Calculated properties

Co3Ir5 [C2/c], dilute Yb solute; r2SCAN; enthalpy of dissolution per Yb atom -0.05 eV; solution energy of Yb referenced to its chemical potential at saturation 2.14 eV; ΔV_rel(Yb) 7.0 Å^3